bare (100) face of TiN, reaction C2H5S* + H2 → C2H6S + H* at a full inhibitor layer of diethyl sulfide (bound by Et2S → C2H5S* + C2H5*; 2.2 per nm²), 1.78 nm² of surface per supercell
functional: r2SCAN+rVV10
Bader charge of the reacting S atom at the transition state: -0.28 e

a-HfO2 (6.7 OH/nm²), reaction [C2H4S2]H* + HfCl4 → [C2H4S2]HfCl3* + HCl at a full inhibitor layer of 1,2-ethanedithiol (bound by ethanedithiol + OH* → C2H5S2* + H2O; 3.3 per nm²), less one molecule per cell,, 1.19 nm² of surface per supercell
functional: r2SCAN+rVV10
remark: one patch of a glass that a learned potential made
Bader charge of the reacting S atom at the transition state: -0.62 e
Bader charge of the reacting H atom at the transition state: 0.34 e
Bader charge of the reacting Hf atom at the transition state: 2.37 e
Bader charge of the reacting Cl atom at the transition state: -0.41 e

amorphous Si3N4 with 4.3 NH2 and 4.3 NH per 100 Å² of surface, reaction [C2H4S2]H* + Ru(EtCp)2 → [C2H4S2]Ru(EtCp)* + EtCpH (Ru(EtCp)2 = bis(ethylcyclopentadienyl)ruthenium) at a full inhibitor layer of 1,2-ethanedithiol (bound by ethanedithiol + NH2* → C2H5S2* + NH3; 3.4 per nm²), 1.16 nm² of surface per supercell
functional: r2SCAN+rVV10
remark: one patch of a glass that a learned potential made; the reference layer relaxed to a lower form; the slab has a lower form
Bader charge of the reacting S atom at the transition state: -0.30 e
Bader charge of the reacting H atom at the transition state: 0.20 e
Bader charge of the reacting Ru atom at the transition state: 0.67 e
Bader charge of the reacting C atom at the transition state: -0.14 e